First-principles data

M-phase (P21/c) ZrO2 (101) film with 7 layers of metal ions and vacuum on both sides, no adsorbates / HSE06 on r2SCAN+rVV10 geometries (remark: not checked against measurements) / surface energy σ (mean of both faces) 1.57 J/m2 / relative energy ΔE referenced to monoclinic P21/c bulk 582.3 meV per cation / absolute difference in E_vac between the top and bottom surfaces 0.00 eV
M-phase (P21/c) HfO2 (110) film with 8 layers of metal ions and vacuum on both sides, +1.5% in-plane biaxial strain, unpassivated / HSE06 on r2SCAN+rVV10 geometries (remark: not checked against measurements) / surface energy σ (mean of both faces, relative to the equally strained crystal) 1.47 J/m2 / E_rel (ref. bulk m-phase, P21/c, at zero strain) 457.5 meV per cation / bulk energy change from the unstrained monoclinic (P21/c) phase to the parent crystal at the slab's strain 11.4 meV per cation / absolute difference in E_vac between the top and bottom surfaces 0.00 eV
free-standing (001) slab of tetragonal (P42/nmc) Hf0.5Zr0.5O2 with 3 cation layers, Miller indices referred to a 3.6 × 3.6 × 5.2 Å cell, alternating Hf and Zr planes, clean surface / r2SCAN on r2SCAN+rVV10 geometries (remark: not checked against measurements) / surface energy σ (mean of both faces) 1.39 J/m2 / relative energy ΔE referenced to monoclinic P21/c bulk 853.4 meV per cation / polymorph energy of the bulk from which the slab was cut, measured from the monoclinic (P21/c) bulk 113.7 meV per cation / absolute difference in E_vac between the top and bottom surfaces 0.01 eV